Calculated properties

Task: estimate the HSE06 on r²SCAN geometries result for an In atom (bonded to 6 O; 2.98 Å from the defect) at interstitial H (charge -1; as H on metal; nearest metals Ga at 1.6 Å, In at 2.3 Å, In at 3.0 Å, Ga at 3.4 Å and In at 3.5 Å) in amorphous oxide of In and Ga in the atomic ratio 3:1 (remark: such values missed their lab check, which had only other elements; a learned potential made the glass; usually not the lowest form at this charge; includes a lasting rearrangement of the glass).
Answer: ¹¹⁵In quadrupolar coupling constant C_Q -204 MHz

Q: What does HSE06 on r²SCAN geometries give for an In atom (bonded to 5 O; 3.34 Å from the defect) at an O vacancy holding two H (charge 0; as two H on metals; the missing O was bonded to 3 In and 1 Zn; nearest metals In at 2.0 Å, In at 2.1 Å, In at 2.4 Å, Zn at 2.7 Å and In at 3.3 Å) in amorphous oxide of In and Zn in the atomic ratio 2:1 (remark: such values missed their lab check, which had only other elements; a learned potential made the glass)?
A: The ¹¹⁵In quadrupolar coupling constant C_Q is -190 MHz.

Task: estimate the HSE06 on r²SCAN geometries result for an In atom (bonded to 5 O and 1 H; to 6 O without the defect; 2.09 Å from the defect) at an O vacancy holding two H (charge +2; as one H on metal and a hydroxyl; the missing O was bonded to 3 In; nearest metals In at 1.9 Å, In at 2.2 Å, In at 2.7 Å, In at 3.1 Å and In at 3.3 Å) in amorphous In-Zn oxide (In:Zn = 5:1) (remark: such values missed their lab check, which had only other elements; a learned potential made the glass; the sign means little, as η is near 1).
Answer: ¹¹⁵In quadrupolar coupling constant C_Q -119 MHz

Q: What does r²SCAN with semicore states give for an In atom (bonded to 6 O at 2.09 to 2.36 Å) (the higher in coupling of 2 such) in amorphous-phase In$_2$O$_3$ (no defects, quench #5) (remark: such values missed their lab check, which had only other elements; a learned potential made the glass)?
A: The ¹¹⁵In quadrupolar coupling constant C_Q is 190 MHz.